Relaxed structures from a DFT study of interstitial H in amorphous Ga-Sn-Zn oxide (Ga:Sn:Zn = 1:2:4)

They can include metastable forms and reference structures, such as a clean host or a free molecule. Learned potentials proposed many of the starting structures, and made any amorphous part.

A periodic cell (Ga10HO95Sn20Zn40, charge -1), relaxed in r2SCAN:
166
Lattice="12.7109 0 0 0 12.7109 0 0 0 12.7109" pbc="T T T"
Zn 1.837 3.261 0.065
O 9.496 0.557 0.218
O 1.767 11.397 0.302
Zn 11.406 0.495 0.378
O 12.584 3.642 0.398
O 1.382 6.169 0.488
O 4.319 7.619 0.515
Ga 3.363 9.287 0.467
O 11.45 11.127 0.5
Zn 5.65 1.16 0.633
O 6.978 12.303 0.563
Ga 2.053 0.375 1.012
Zn 3.203 5.914 1.017
O 5.904 3.001 1.228
O 9.808 8.384 1.166
O 0.226 0.834 1.334
O 11.232 6.063 1.308
Sn 0.304 10.153 1.396
O 8.633 4.48 1.454
Ga 10.078 10.152 1.514
O 1.869 8.95 1.582
Sn 5.664 11.068 1.586
Zn 8.431 7.192 1.737
O 4.497 12.703 1.698
Zn 8.515 0.099 1.837
Sn 0.257 5.102 1.769
O 6.612 6.657 1.773
O 6.778 9.387 1.844
O 2.053 4.036 1.942
O 4.181 9.756 2.273
Sn 7.351 3.384 2.521
Sn 5.249 7.956 2.467
Ga 10.037 4.986 2.643
O 11.584 9.515 2.66
O 2.271 1.003 2.752
O 7.558 1.433 2.804
O 9.113 11.181 2.766
O 3.83 6.471 2.888
O 1.017 11.296 2.921
O 11.642 4.247 3.114
Zn 11.58 7.665 3.248
Sn 0.282 0.526 3.329
O 0.583 6.519 3.289
Ga 2.27 2.915 3.385
O 9.654 6.671 3.363
Zn 2.508 9.996 3.403
Zn 3.948 0.419 3.541
O 10.976 0.52 3.457
Zn 7.622 9.917 3.534
O 6.255 11.479 3.637
O 9.075 3.617 3.824
O 4.013 2.412 3.969
O 0.672 2.402 4.117
O 6.428 4.085 4.196
Zn 6.841 0.457 4.343
Zn 9.913 1.92 4.301
Sn 2.319 6.571 4.286
O 5.853 8.59 4.316
Zn 9.922 11.846 4.457
O 2.571 4.56 4.578
O 3.508 11.466 4.569
O 2.926 8.492 4.701
Zn 12.187 3.639 4.878
Sn 4.53 4.125 4.858
Zn 5.185 10.451 5.03
Zn 9.461 7.607 5.1
O 8.658 9.463 5.061
O 0.668 0.004 5.248
O 8.609 0.667 5.233
Zn 8.097 4.385 5.305
O 11.394 8.042 5.272
Zn 6.154 7.088 5.441
O 4.658 5.925 5.716
O 7.992 6.234 5.673
O 11.059 2.125 5.932
O 6.064 1.321 5.995
Zn 11.725 9.81 6.031
O 0.979 9.991 5.963
O 1.397 6.86 6.136
Sn 2.172 11.669 6.114
O 10.827 11.656 6.167
Zn 12.133 6.615 6.334
O 11.898 4.7 6.44
Sn 12.195 0.66 6.743
Sn 2.291 8.596 6.682
Ga 7.886 9.396 6.72
O 6.242 10.498 6.713
O 4.207 3.411 6.786
O 3.207 0.498 6.887
Sn 7.86 1.574 6.912
O 8.667 3.38 6.894
H 3.321 3.655 7.111
O 6.691 7.993 7.232
O 3.382 10.362 7.176
Zn 10.572 3.455 7.34
O 9.346 7.94 7.256
Sn 4.717 1.548 7.569
O 0.629 2.084 7.598
Zn 4.515 5.897 7.723
Sn 8.037 6.516 7.694
Zn 5.166 9.115 7.75
O 3.782 7.706 7.81
O 0.925 12.094 7.776
Zn 0.467 3.94 7.89
O 6.47 5.382 7.998
O 8.312 0.08 8.07
O 11.316 10.008 8.098
Sn 9.948 11.551 8.207
O 8.473 10.205 8.263
O 11.102 0.479 8.415
O 1.846 5.112 8.42
O 11.772 6.888 8.37
Zn 6.881 11.425 8.448
Zn 1.942 1.019 8.489
O 6.473 2.243 8.456
O 1.423 8.763 8.567
Zn 0.412 10.418 8.657
Zn 10.467 8.415 8.791
O 5.361 12.684 8.838
Zn 0.932 6.825 8.857
Zn 3.86 11.359 8.861
O 3.451 2.1 9.108
O 11.449 3.94 9.108
O 9.028 5.747 9.202
Ga 10.822 5.682 9.421
O 4.474 4.965 9.466
O 4.636 9.676 9.59
Sn 6.476 4.311 9.728
Zn 3.097 8.391 9.741
Ga 6.362 1.146 10.038
O 2.716 12.221 10.148
Zn 11.758 0.125 10.206
Sn 2.67 4.833 10.28
O 10.04 11.628 10.332
O 2.142 6.795 10.478
O 0.075 11.142 10.504
O 6.89 11.224 10.501
O 8.021 1.013 10.745
O 10.27 8.503 10.735
O 1.19 3.564 10.757
Zn 3.468 1.254 10.859
O 11.658 5.859 11.081
Ga 5.747 9.887 11.063
Ga 1.79 11.056 11.216
O 11.519 1.621 11.323
Sn 11.901 3.685 11.251
O 6.638 8.329 11.293
O 5.317 1.73 11.438
Zn 11.168 10.182 11.365
Zn 9.447 2.005 11.534
O 9.862 3.798 11.503
O 2.419 9.301 11.466
Sn 8.397 11.953 11.645
Zn 8.471 8.611 11.681
O 6.502 5.161 11.788
Zn 1.236 7.647 12.039
O 3.462 4.509 12.169
Zn 8.432 4.876 12.187
Zn 5.226 3.768 12.332
O 8.881 6.718 12.317
Sn 10.839 7.249 12.434
O 2.675 1.558 12.532
Zn 6.088 6.907 12.489
O 12.353 8.666 12.479
O 4.756 10.444 12.517
O 8.961 10.324 12.566

A periodic cell (Ga10HO95Sn20Zn40, charge -1), relaxed in HSE06:
166
Lattice="12.7109 0 0 0 12.7109 0 0 0 12.7109" pbc="T T T"
Zn 1.831 3.294 0.056
O 9.484 0.552 0.193
O 1.72 11.434 0.294
Zn 11.388 0.497 0.372
O 12.571 3.668 0.395
O 1.375 6.182 0.5
O 4.316 7.631 0.523
Ga 3.374 9.294 0.466
O 11.453 11.132 0.505
Zn 5.683 1.153 0.628
O 6.986 12.28 0.552
Ga 1.972 0.418 0.98
Zn 3.194 5.939 1.027
O 9.786 8.393 1.147
O 5.943 2.996 1.221
O 11.235 6.084 1.32
O 0.18 0.864 1.359
Sn 0.297 10.171 1.396
O 8.63 4.485 1.475
Ga 10.084 10.149 1.508
O 1.867 8.989 1.567
Sn 5.668 11.067 1.588
Zn 8.441 7.163 1.741
O 4.548 12.709 1.712
Zn 8.516 0.083 1.815
Sn 0.249 5.114 1.767
O 6.601 6.68 1.775
O 2.031 4.045 1.943
O 6.767 9.398 1.85
O 4.184 9.761 2.269
Sn 7.366 3.371 2.527
Sn 5.247 7.97 2.466
O 11.588 9.501 2.636
O 2.258 1.011 2.717
Ga 10.039 4.982 2.658
O 7.592 1.432 2.8
O 9.129 11.177 2.763
O 3.823 6.503 2.892
O 0.992 11.307 2.922
O 11.651 4.265 3.121
Zn 11.58 7.66 3.249
Sn 0.286 0.532 3.341
O 0.592 6.521 3.281
Ga 2.269 2.924 3.374
O 9.644 6.663 3.366
Zn 2.506 10.002 3.395
Zn 3.918 0.41 3.515
O 10.994 0.528 3.477
Zn 7.627 9.931 3.53
O 6.26 11.473 3.64
O 9.078 3.615 3.825
O 3.998 2.419 3.958
O 0.688 2.399 4.121
O 6.421 4.053 4.184
Zn 6.867 0.448 4.332
Zn 9.916 1.918 4.321
Sn 2.313 6.579 4.276
O 5.833 8.576 4.313
Zn 9.94 11.861 4.455
O 2.596 4.582 4.561
O 3.494 11.464 4.569
O 2.908 8.486 4.7
Zn 12.199 3.634 4.883
Sn 4.532 4.109 4.859
Zn 5.188 10.454 5.031
Zn 9.455 7.599 5.111
O 8.634 9.435 5.061
O 8.618 0.662 5.238
O 0.689 0.013 5.253
Zn 8.083 4.369 5.307
O 11.389 8.026 5.276
Zn 6.161 7.084 5.441
O 4.704 5.879 5.735
O 7.995 6.21 5.702
O 11.082 2.115 5.937
O 6.073 1.284 5.992
Zn 11.732 9.797 6.036
O 0.986 9.986 5.965
O 1.405 6.864 6.125
Sn 2.174 11.655 6.115
O 10.842 11.651 6.167
Zn 12.143 6.605 6.347
O 11.9 4.689 6.45
Sn 12.213 0.655 6.741
Sn 2.293 8.593 6.676
Ga 7.876 9.395 6.72
O 6.237 10.492 6.725
O 4.212 3.358 6.759
O 3.239 0.447 6.903
Sn 7.856 1.554 6.906
O 8.669 3.342 6.874
H 3.351 3.619 7.119
O 6.692 7.991 7.229
O 3.377 10.348 7.167
Zn 10.572 3.446 7.338
O 9.331 7.936 7.269
Sn 4.736 1.517 7.561
O 0.638 2.076 7.596
Zn 4.511 5.905 7.734
Sn 8.031 6.521 7.705
O 3.774 7.708 7.8
Zn 5.164 9.107 7.756
O 0.932 12.09 7.761
Zn 0.461 3.93 7.916
O 8.339 0.081 8.058
O 6.461 5.434 8.076
O 11.316 10.008 8.097
O 8.493 10.217 8.236
Sn 9.963 11.55 8.191
O 11.119 0.464 8.398
O 6.483 2.224 8.419
O 1.821 5.123 8.449
O 11.766 6.885 8.382
Zn 1.963 1.016 8.463
Zn 6.906 11.432 8.459
O 1.426 8.767 8.553
Zn 0.41 10.423 8.653
Zn 10.462 8.418 8.792
Zn 0.927 6.841 8.863
Zn 3.874 11.366 8.852
O 5.385 12.684 8.851
O 3.482 2.068 9.09
O 11.443 3.936 9.123
O 9.038 5.734 9.177
Ga 10.821 5.677 9.427
O 4.436 4.955 9.47
O 4.638 9.677 9.595
Zn 3.086 8.412 9.739
Sn 6.432 4.316 9.754
Ga 6.358 1.194 10.028
O 2.717 12.206 10.146
Zn 11.75 0.125 10.197
Sn 2.649 4.871 10.298
O 10.035 11.636 10.316
O 2.135 6.82 10.49
O 0.072 11.141 10.499
O 6.916 11.184 10.499
O 8.007 1.001 10.735
O 10.268 8.494 10.742
O 1.173 3.61 10.766
Zn 3.476 1.234 10.854
O 11.632 5.855 11.094
Ga 5.748 9.884 11.066
Ga 1.779 11.064 11.219
O 11.527 1.627 11.317
Sn 11.886 3.692 11.259
O 6.642 8.334 11.309
O 5.311 1.727 11.442
Zn 11.153 10.185 11.366
Zn 9.453 1.988 11.496
O 9.856 3.784 11.507
O 2.419 9.32 11.478
Sn 8.396 11.95 11.628
Zn 8.475 8.615 11.704
O 6.495 5.164 11.784
Zn 1.232 7.669 12.06
O 3.458 4.531 12.171
Zn 8.434 4.873 12.197
O 8.889 6.711 12.33
Zn 5.218 3.774 12.352
Sn 10.834 7.254 12.44
O 2.626 1.57 12.499
Zn 6.093 6.913 12.498
O 12.336 8.667 12.486
O 4.765 10.445 12.523
O 8.986 10.342 12.551
